Simulation summary

formula & symmetry & system & functional & remark & result \\
\hline
amorphous In-Zn-O with In:Zn = 1:3 & - & O atom (bonded to 4 Zn; 2.60 Å from the defect) at an O vacancy holding one H (charge -1; as H on metal; the missing O was bonded to 1 In and 3 Zn; nearest metals Zn at 1.9 Å, Zn at 2.0 Å, Zn at 2.1 Å, In at 2.1 Å and Zn at 3.0 Å) & DFT-r2SCAN & not checked against measurements; a learned potential made the glass; it may ionize in a larger cell; metals trap two of the electrons, and in HSE06 such forms are almost never as stable as charge +1; without the cell's charged background, about 0.2 eV higher per unit of positive charge; with the core hole its sign may differ & initial-state ΔBE(O 1s) vs. the O mean in the defect-free film -0.17 eV; O 1s binding energy shift without final-state effects, relative to the same atom in the absence of the defect -0.35 eV \\
amorphous In2O3 (a-In2O3) & - & O atom (bonded to 4 In; 3.35 Å from the defect) at interstitial H (charge +1; as a hydroxyl; nearest metals In at 2.6 Å, In at 2.6 Å, In at 2.6 Å, In at 3.1 Å and In at 3.5 Å) & HSE06 on r2SCAN geometries & such values missed their lab check; a learned potential made the glass & nuclear quadrupole coupling constant C_Q of ¹⁷O 2.22 MHz \\
(101) surface of α-cristobalite SiO2 with a single-silanol density of 4.9 nm⁻² & - & N atom (in C7H15N2, which has no bond to the surface; bonded to H and 2 C; donating an H bond to O; one of 2 alike) of reacted N,N'-dimethyl-2,4-pentanediimine (enamine) (turned into C7H15N2 (with H from the slab, with no bond to the surface)), 0.61 nm⁻² coverage & PBEsol ΔSCF on r2SCAN+rVV10 geometries & not checked against measurements; other products may be lower & core-level N 1s binding-energy shift (relative to N bonded to H and 2 C in gaseous Hnacnac) 0.72 eV \\
interstitial H near the interface of amorphous HfO2 on amorphous Al2O3 & - & 0.8 Å into the amorphous Al2O3 from interface 2, bonded to 1 O at charge +1, bonded to 2 Hf at charge -1 & HISS & one site in one model; shallow levels aren't counted; its depth differs with its charge & stable charge state at the VBM of amorphous HfO2 1 e; most stable charge state when EF lies at the CBM of a-HfO2 -1 e \\
β-Si3N4 & P63/m & interstitial Au, charge -2, spin 1/2, about Cs symmetry, nucleus: Si with 5 N at 1.73 to 2.05 Å, 3.58 Å from the atom with the most spin & DFT-HSE06 & this charge is never the stable one; the isotropic part lacks core polarization & isotropic HFCC of ²⁹Si -11.8 MHz; anisotropic ²⁹Si hyperfine constant b (A∥ = a + 2b) -2.23 MHz \\
diamond cubic elemental silicon & Fd-3m, no. 227 & S–Ni defect pair (S_Si–Ni_i), net magnetization 0 μB (q = +2), 1 μB (q = +1) & DD-r2SCAN & such values missed their lab check & Eem for electron capture at q = +2 (vertical, if radiative) 0.66 eV; vertical absorption energy for exciting an electron from the defect at charge +1 to the conduction band 0.83 eV; vertical emission energy for radiative hole capture at charge state +1 0.32 eV; Franck-Condon photoionization energy for hole release from charge +2 0.49 eV \\
amorphous 4:1:1 indium-gallium-zinc oxide & - & O atom (bonded to 3 In and 1 Zn; 3.77 Å from the defect) at interstitial H (charge -1; as a hydroxyl; nearest metals In at 2.6 Å, In at 2.6 Å, Zn at 2.7 Å, In at 2.8 Å and In at 2.8 Å) & DFT-r2SCAN & not checked against measurements; a learned potential made the glass; metals trap two of the electrons, and in HSE06 such forms are almost never as stable as charge +1; without the cell's charged background, about 0.2 eV higher per unit of positive charge; with the core hole its sign may differ & initial-state ΔBE(O 1s) vs. the O mean in the defect-free film -0.19 eV; O 1s binding energy shift without final-state effects, relative to the same atom in the absence of the defect 0.09 eV \\
Ag substituting for one Al atom at a depth of 2.2 Å in Al/Ir-terminated IrAl(110) & - & - & rev-vdW-DF2 & - & Ag height above the topmost atoms of the clean surface -2.24 Å; shift of Ag from its lattice site 0.01 Å; closest silver–iridium contact distance 2.64 Å; closest silver–aluminum contact distance 2.98 Å; partial charge on Ag from Bader analysis 0.01 e; maximum displacement of the host atoms 0.15 Å \\
formerly bare c-TaN(100) after exchanging 2.6 N per nm² for F at 3 F per N & - & 0.77 nm² surface cell & r2SCAN+rVV10 & r2SCAN+rVV10's magnetism here may be an artefact; the starting surface has a lower form & electron work function 5.40 eV; work function change upon surface modification 2.27 eV \\
amorphous SiO2 with an amorphous HfO2 overlayer & - & O atom (bonded to 3 Hf at 1.99 to 2.07 Å; 3.7 Å from the defect's centre; 3.3 Å into the amorphous HfO2 from the interface) at an O vacancy (charge 0; 5.5 Å into the amorphous HfO2 from the interface) in a stack & DFT-HSE06 & one small model of the interface & ground-state O partial charge from intrinsic atomic orbitals -0.69 e \\
MgO & Fm-3m & P on O's site, charge +2, spin 1/2, about C2 symmetry, nucleus: O with 6 Mg at 2.09 to 2.20 Å, 2.81 Å from the atom with the most spin, mean of 2 alike & PBEsol on HSE06 geometries & this charge is never the stable one & isotropic hyperfine interaction with the oxygen-17 nucleus -11.6 MHz; ¹⁷O dipolar hyperfine coupling T (A∥ = a_iso + 2T) -9.21 MHz; electric quadrupole interaction constant eQV_zz/h of O-17 1.07 MHz; Voronoi spin population of the atom 0.059 electrons \\
third transition state in the aqueous cleavage of the Si-O bond of Si(OH)2-O in the ring Si(OH)2O(Si(OH)2O)3 (a cluster model of SiO2) by acid hydrolysis with H3O⁺ & - & 3 further explicit waters, etchant at 1 mol/L, associative path; at this point: Si-O breaks and H transfer & ωB97M-V/SMD//B3LYP-D4 & - & Si-O Wiberg bond order (bond to the leaving group) 0.22; IAO net charge q(Si) of the central atom 1.93 e; leaving-oxygen IAO charge -0.86 e \\